Computed values

The (110) surface of KNa11BiNb3O16 (Cm) was studied in r2SCAN meta-GGA (remark: may be polar), where its surface energy equals 0.95 J/m².
Within r2SCAN meta-GGA, a (201) slab of AlPt₂Hf₂Sb (P-4m2, no. 115) (remark: may be polar) is found to have a surface energy of 1.85 J/m².